Calculated properties

r²SCAN gives Ti3Pd4Sb4 (I-42m, no. 121) an elastic constant C11 of 155 GPa, an elastic constant C12 of 101 GPa, an elastic constant C13 of 97.4 GPa, an elastic constant C33 of 153 GPa, an elastic constant C44 of 50.0 GPa and an elastic constant C66 of 54.9 GPa. r²SCAN gives GdCuGa3 (I4mm, no. 107) an elastic constant C11 of 143 GPa, an elastic constant C12 of 46.7 GPa, an elastic constant C13 of 83.2 GPa, an elastic constant C33 of 129 GPa, an elastic constant C44 of 55.9 GPa and an elastic constant C66 of 58.4 GPa. r²SCAN predicts that Zr3AlC (Cmcm, no. 63) has an elastic constant C11 of 261 GPa, an elastic constant C12 of 85.4 GPa, an elastic constant C13 of 72.4 GPa, an elastic constant C22 of 206 GPa, an elastic constant C23 of 76.2 GPa and an elastic constant C33 of 274 GPa. r²SCAN gives Ca3Y3AgS8 (R-3m, no. 166) an elastic constant C11 of 119 GPa, an elastic constant C12 of 39.0 GPa, an elastic constant C13 of 43.9 GPa, an elastic constant C33 of 104 GPa, an elastic constant C44 of 48.1 GPa and an elastic constant C14 of -12.9 GPa. r²SCAN predicts that CaGeF6 (R-3, no. 148) has an elastic constant C15 of -10.7 GPa. r²SCAN gives SrLaMg4Pt2 (Amm2, no. 38) an elastic constant C44 of 26.6 GPa, an elastic constant C55 of 26.4 GPa and an elastic constant C66 of 42.4 GPa. r2SCAN+rVV10 predicts that C12H12O2 (P2_1/c, no. 14) has an elastic constant C46 of -1.2 GPa. r2SCAN+rVV10 predicts that La4SiTe2S (P2/m, no. 10) has an elastic constant C46 of 22.5 GPa. r²SCAN predicts that Mg7Si8O22(O2) (C2/m, no. 12) has an elastic constant C44 of 75.3 GPa, an elastic constant C55 of 27.3 GPa, an elastic constant C66 of 43.3 GPa, an elastic constant C15 of -19.4 GPa, an elastic constant C25 of 11.0 GPa and an elastic constant C35 of -8.0 GPa. r²SCAN predicts that Li2Si3O7 (Pbcm) has an elastic constant C44 of 34.2 GPa, an elastic constant C55 of 47.3 GPa and an elastic constant C66 of 66.3 GPa. r2SCAN+rVV10 predicts that C4H12Cl4N2Pt (Cmce) has an elastic constant C11 of 36.7 GPa, an elastic constant C12 of 8.4 GPa, an elastic constant C13 of 7.9 GPa, an elastic constant C22 of 27.7 GPa, an elastic constant C23 of 18.3 GPa and an elastic constant C33 of 38.7 GPa. r²SCAN gives SrYIrO6 (P-31c, no. 163) an elastic constant C11 of 184 GPa, an elastic constant C12 of 100 GPa, an elastic constant C13 of 58.9 GPa, an elastic constant C33 of 73.1 GPa, an elastic constant C44 of 42.5 GPa and an elastic constant C15 of 12.3 GPa.